Calculated properties

CuCo2 (C2/m) / PBEsol / average Cu-site bond length (12 nearest neighbors) 2.488 Å
Mn2IrCu (C2/m) / PBEsol / average Cu-site bond length (12 nearest neighbors) 2.596 Å
Ag2CuSn (Pm, #6) / PBEsol / average Cu-site bond length (12 nearest neighbors) 2.855 Å